Computed values

Compound  System  Functional  Remark  Result
clean Si(100)-p(2×2) surface with asymmetric dimers  Cl atom (bonded to Si of the surface) of reacted ClF3 (split into Cl (on Si) and 3 × F (on Si)), coverage 0.85 per nm²  PBEsol ΔSCF on r²SCAN+rVV10 geometries  other products may be lower  Cl 2p3/2 binding energy (referenced to the vacuum level of the adsorbate-free surface, calibrated to one measured line) 203.90 eV
wurtzite AlN  interstitial iron atom, neutral, 2 unpaired electrons, 1e20 defects/cm³  r²SCAN + T-matrix and Boltzmann transport  this method missed its lab check; leaves out scattering by the defect's spin or reorientation  mean phonon scattering rate at 2 THz due solely to defect-induced IFC changes 0.32 ns⁻¹; mean phonon scattering rate at 3 THz due solely to defect-induced IFC changes 1.9 ns⁻¹; mean phonon scattering rate at 4 THz due solely to defect-induced IFC changes 7.6 ns⁻¹; mean phonon scattering rate at 6 THz due solely to defect-induced IFC changes 69 ns⁻¹; mean phonon scattering rate at 8 THz due solely to defect-induced IFC changes 110 ns⁻¹; mean phonon scattering rate at 12 THz due solely to defect-induced IFC changes 120 ns⁻¹
β-MoSi2  phosphorus substitutional on silicon  r²SCAN with HSE06 band edges + a hydrogenic model with r²SCAN's band mass  an unsure finite-size correction; this method missed its lab check  trap level Et − Ev (0/+1) 0.54 eV; trap depth Ec − Et (0/+1) 0.00 eV
aqueous cleavage of the Si-N bond of SiF2-NH in the ring SiF2NH(SiH2NH)2 (a cluster model of silicon nitride) by water  3 further explicit waters, in pure water, associative path  ωB97M-V/SMD//B3LYP-D4  this method missed its lab check  electronic energy of INT3 (adduct) relative to the separated reactants -59.2 kJ mol⁻¹; ΔEel(separated reactants → TS4, Si–N scission) -51.8 kJ mol⁻¹; electronic energy of the post-reaction complex with respect to the separated reactants -110.4 kJ mol⁻¹
4H-SiC  cobalt substitutional on silicon, 4H polytype, hexagonal (h) Si site, charge -2, 3 unpaired electrons, no free-carrier scattering, 1e20 defects/cm³  PBEsol (partly with r²SCAN force constants) + T-matrix and Boltzmann transport  the same calculation in r2SCAN missed its lab check on dopants that give free carriers; the defect's scattering is probably a little low; leaves out scattering by the defect's spin or reorientation; from a small supercell, whose images affect the defect strongly  average inverse relaxation time for phonon-defect scattering at 2 THz 0.22 ns⁻¹; average inverse relaxation time for phonon-defect scattering at 3 THz 1.6 ns⁻¹; average inverse relaxation time for phonon-defect scattering at 4 THz 11 ns⁻¹; average inverse relaxation time for phonon-defect scattering at 6 THz 270 ns⁻¹; average inverse relaxation time for phonon-defect scattering at 8 THz 100 ns⁻¹; average inverse relaxation time for phonon-defect scattering at 12 THz 98 ns⁻¹
amorphous InGaZnO_x (In/Ga/Zn molar ratio 1/3/2)  O atom (bonded to 1 In and 3 Zn; 3.08 Å from the defect) at an O vacancy holding two H (charge +2; as one H on metal and a hydroxyl; the missing O was bonded to 2 Ga and 1 Zn; nearest metals Ga at 1.7 Å, Zn at 1.9 Å, Ga at 2.5 Å, Ga at 3.1 Å and In at 3.5 Å)  r2SCAN  such values missed their lab check; a learned potential made the glass  ¹⁷O QCC (C_Q) 1.94 MHz; electric-field-gradient (EFG) asymmetry η 0.42
amorphous Ga2O3  Ga atom (bonded to 4 O at 1.82 to 1.83 Å), defect-free, quenched sample 3  r²SCAN with semicore states  such values missed their lab check; a learned potential made the glass  C_Q(⁷¹Ga) -8.1 MHz
bare Mo(110)  surface Mo atom (bonded to 10 Mo, and to S of the adsorbate; level with the adsorbate-free surface's top heavy atom) beside reacted SF6 (split into S (on Mo) and 6 × F (on Mo)), coverage 0.89 per nm²  PBEsol ΔSCF on r²SCAN+rVV10 geometries  its lab check passed, but had no case like this; other products may be lower  Mo 3d5/2 binding energy (referenced to the Fermi level, calibrated to one measured line) 227.77 eV; Mo 3d5/2 CLS relative to the substrate component -0.13 eV